First-principles data

LaPdGaAl₂ (Imm2, #44) was studied in mBEEF, where its density of states within about 0.2 eV of the Fermi energy equals 0.456 states/eV per atom.

CaRhSi₃ (I4mm, #107) (on the lattice of CaRhGe3) was studied in LDA, where its density of states within about 0.2 eV of the Fermi energy equals 0.385 states/eV per atom.

MgV₂S₄ (C2/m, #12) was studied in HSE (remark: doubtful: a missing or small moment may come from starting with too little spin, or none), where its density of states within about 0.2 eV of the Fermi energy equals 0.212 states/eV per atom.

Within HISS, Pt3In4 (R-3m) (on the lattice of Rh3In4) is found to have a density of states within about 0.2 eV of the Fermi energy of 0.297 states/eV per atom.

MoNi₄ (I4/m, #87) was studied in HSE12, where its density of states within about 0.2 eV of the Fermi energy equals 0.518 states/eV per atom.

Within GGA-PBEsol, BaAl₂SiSn (P3m1, #156) is found to have a density of states within about 0.2 eV of the Fermi energy of 0.262 states/eV per atom, a polarization-averaged intraband plasma energy of 2.477 eV, an intraband plasma frequency ω_p (E ∥ ab) of 2.887 eV, a bare c-axis plasma frequency ω_p,c of 1.316 eV, a ρ_0λ averaged over transport directions of 40.79 10⁻¹⁶ Ω m² and a bulk resistivity × MFP, basal plane of 30.86 10⁻¹⁶ Ω m².

Within LDA, YScPt (P4/nmm, #129) is found to have a density of states within about 0.2 eV of the Fermi energy of 1.505 states/eV per atom.

Within r²SCAN, ditantalum silicide (I4/mcm, #140) (+3% biaxial strain in the (001) plane) is found to have a density of states within about 0.2 eV of the Fermi energy of 0.479 states/eV per atom, a strain energy of 36.83 meV atom⁻¹ and a direction-averaged in-plane stress σ_ip (positive for tension) of 11.78 GPa.

Within N12, AuInSn₂ (P4/mmm, #123) (remark: doubtful) is found to have a density of states within about 0.2 eV of the Fermi energy of 0.431 states/eV per atom and a Fermi velocity averaged over the Fermi surface of 8.542 10⁵ m/s.

Within GGA-PBEsol, Ti5Cu3 (P-4m2) is found to have a density of states within about 0.2 eV of the Fermi energy of 1.240 states/eV per atom, a spin polarization near E_F of 8.29 %, a G_VRH of 59.97 GPa, a VRH Young's modulus of 156.7 GPa, a single-crystal elastic constant C11 of 228.1 GPa and a single-crystal elastic constant C12 of 91.90 GPa.

Within HSE, Cu₃AsSe₄ (P-43m, #215) (at 1 GPa) is found to have a density of states within about 0.2 eV of the Fermi energy of 0.145 states/eV per atom.

Within SG4, LaIrAl₆ (P4/mmm, #123) is found to have a density of states within about 0.2 eV of the Fermi energy of 0.357 states/eV per atom.